Computed values

1. Rh$_{3}$IrAl$_{4}$ in P4/mmm: vdW-DF-C09 atomic volume 13.4 Å3/atom
2. Hf$_{2}$Mn$_{3}$Ga in R$\bar{3}$m, at 5 GPa: SCAN atomic volume 13.7 Å3/atom
3. MoW$_{3}$S$_{8}$ in Imm2: r²SCAN+D3(BJ) atomic volume 17.9 Å3/atom
4. ZnCuAl$_{4}$O$_{8}$ in F$\bar{4}$3m: r2SCAN atomic volume 9.4 Å3/atom